tetragonal Au1 Ru4 Zr5 [P4/mmm, #123]; r2SCAN; Zr–Ru nearest-neighbor distance 2.82 Å; Zr–Au nearest-neighbor distance 2.99 Å
monoclinic Fe1 K1 O4 Pd1 [P2/m, #10]; r²SCAN+U; modulus of elasticity in shear 42.1 GPa; elastic modulus (E) 108 GPa; Poisson ratio 0.28; crystallographic density D_x 4.42 g/cm³; hydrostatic bulk modulus 74.4 GPa; A^U 2.4
triclinic C14H16F2N2O3 [P-1, #2]; r²SCAN + spin-orbit coupling; spin splitting of the valence band 0.00 meV; valence-band linear Rashba/Dresselhaus spin-splitting coefficient 0.00 eV Å; CB spin splitting 0.00 meV; conduction-band spin-splitting coefficient α 0.00 eV Å
hexagonal Al3 Pa2 Zn1 [P63/mmc, #194]; r2SCAN; modulus of the Pa atomic spin moment with SO coupling 0.39 μB; total spin moment M_spin with spin–orbit coupling (SOC) 1.11 μB per formula unit